At the r²SCAN+rVV10 level, a neutral Sn atom on Si's site in 4H-SiC(000$\bar{1}$) surface covered with H atoms (A$_{cell}$ = 0.98 nm²) shows a mean length of the Sn atom's bonds to the host (in the second atomic layer) of 2.72 Å, a mean length of the Sn atom's bonds to the host (in the fourth atomic layer) of 2.09 Å and a mean length of the Sn atom's bonds to the host (in the sixth atomic layer) of 2.09 Å.
At the r²SCAN+rVV10 level, a neutral Sn atom on Si's site in Cl-covered Si(110) (1.25 nm² cell) (remark: includes the strain of a crowded layer) shows an average Sn–host bond length in the topmost atomic layer of 2.54 Å, a mean Sn–host bond length d$_{avg}$ at a site in the second atomic layer of 2.54 Å, an average bond distance ⟨r⟩ to the surrounding host atoms for Sn in the third atomic plane of 2.54 Å, a mean length of the Sn atom's bonds to the host (in the fourth atomic layer) of 2.54 Å and an average bond length between a Sn atom in the sixth atomic layer and its host neighbors of 2.53 Å.
According to r²SCAN+rVV10, the reaction Sn (adatom) + Sb (top layer) → Sn (top layer) + Sb (adatom) (incorporation of an adatom) on clean Si(001)-2×1, with its top layer of Sb (2.36 nm² cell) (remark: includes a rearrangement of the surface) has a mean length of the Sn atom's bonds to the host (in the top layer) of 2.80 Å.
According to r²SCAN+rVV10, a neutral Sn atom on Ge's site in chlorine-terminated Ge(001)-2×1 surface (in-plane supercell area 1.28 nm²) has an average Sn–host bond length in the topmost atomic layer of 2.64 Å, a mean Sn–host bond length d$_{avg}$ at a site in the second atomic layer of 2.61 Å, a mean length of the Sn atom's bonds to the host (in the third atomic layer (between the dimer rows)) of 2.60 Å, a mean length of the Sn atom's bonds to the host (in the third atomic layer (under a dimer row)) of 2.59 Å, a mean length of the Sn atom's bonds to the host (in the fourth atomic layer (between the dimer rows)) of 2.60 Å and a mean length of the Sn atom's bonds to the host (in the fourth atomic layer (under a dimer row)) of 2.57 Å.